Calculated properties

Task: estimate the PBE+D3(BJ) result for AgInNCl (R3m).
Answer: formation energy 0.0 eV per atom

Q: What does MS2 give for Na₂Cd₃Se₄ (P-43m, No. 215) (remark: doubtful: it includes the strain energy of another functional's geometry)?
A: The formation energy is -0.7 eV per atom.

Task: estimate the PBE result for Ti₃NbCo₈ (R3m, No. 160) (remark: doubtful: it includes the strain energy of another functional's geometry).
Answer: formation energy -0.3 eV per atom

Task: estimate the SevenNet-l3i5 (machine-learned potential) result for HgGa₂S₄ (Ama2, No. 40).
Answer: formation energy -0.5 eV per atom

Task: estimate the PBE+D3(BJ) result for BiSb₃Se₆ (R3m, No. 160).
Answer: formation energy -0.3 eV per atom

Q: What does SevenNet-l3i5 (machine-learned potential) give for Pd₂Ni₂GeSi₃ (Pm, No. 6)?
A: The formation energy is -0.5 eV per atom.

Task: estimate the PBEsol result for La2CuTiO6 (Fm-3m).
Answer: formation energy -2.8 eV per atom

Task: estimate the PET-OMAD-S (machine-learned potential) result for KAu₄In₆ (P-6m2, No. 187).
Answer: formation energy -0.3 eV per atom

Q: What does rSCAN give for FePdNiPt (P4/mmm, No. 123) (remark: doubtful: it includes the strain energy of another functional's geometry)?
A: The formation energy is -0.2 eV per atom.

Task: estimate the PET-OMat-S (machine-learned potential) result for Hg₂Zn₂S₃Se (P3m1, No. 156).
Answer: formation energy -0.4 eV per atom

Q: What does PBE give for TaVS₅ (I4mm, No. 107) (remark: doubtful: it includes the strain energy of another functional's geometry)?
A: The formation energy is -0.5 eV per atom.

Task: estimate the PBE+D3(BJ) result for TiReSe₄ (P-6m2, No. 187).
Answer: formation energy -0.6 eV per atom

Task: estimate the WC result for In₅AlN₆ (P-4m2, No. 115) (remark: doubtful: it includes the strain energy of another functional's geometry).
Answer: formation energy -0.3 eV per atom

Task: estimate the MACE-MPA-0 (machine-learned potential) result for InGa₂Al₃N₆ (P31m, No. 157).
Answer: formation energy -0.9 eV per atom

Task: estimate the PBE result for GeSb₂Te₄ (I-4m2, No. 119).
Answer: formation energy 0.0 eV per atom
Experimentally, GeSb2Te4 (phase not stated) has a formation enthalpy of -92 kJ/mol, or -0.136 eV/atom.

Task: estimate the PBEsol result for CaZn2Si2 (Imm2).
Answer: formation energy -0.3 eV per atom

Q: What does PBE+D4 give for InGa₂AlP₄ (R3m, No. 160) (remark: doubtful: it includes the strain energy of another functional's geometry)?
A: The formation energy is -0.4 eV per atom.

Task: estimate the PBE result for cubic SrTiO₃ (Pm-3m, No. 221).
Answer: formation energy -3.2 eV per atom
In experiments on it, the formation enthalpy is -3.44 eV/atom (perovskite, 298 K).

Q: What does vdW-DF-C09 give for MgCuO₂ (P3m1, No. 156) (remark: doubtful: it includes the strain energy of another functional's geometry)?
A: The formation energy is -1.7 eV per atom.

Q: What does revPBE give for GeTi₃O₈ (Pmmm, No. 47) (remark: doubtful: it includes the strain energy of another functional's geometry)?
A: The formation energy is -2.5 eV per atom.

Q: What does PBEsol give for Fe₂CoMn (P4/mmm, No. 123) (remark: doubtful)?
A: The formation energy is 0.0 eV per atom.

Task: estimate the PBEsol result for Hg4CdSeTe4 (I-4).
Answer: formation energy -0.2 eV per atom

Task: estimate the r²SCAN+rVV10 result for CuGeO₂ (P4/nmm, No. 129) (remark: doubtful: it includes the strain energy of another functional's geometry).
Answer: formation energy -0.8 eV per atom

Task: estimate the PET-OMat-S (machine-learned potential) result for YSc2In2N5 (R3m).
Answer: formation energy -1.0 eV per atom